DFT results

Formula & Symmetry & Case & Functional & Calculated Eg [eV] \\
\hline
tetragonal SI2 (sulfur diiodide) & P42/mnm, tetragonal & cell parameters taken from SeI2 & rSCAN & 1.02 \\
tetragonal Rb2FBr & P4/mbm, tetragonal & - & r²SCAN+D3(BJ)-ATM & 4.20 \\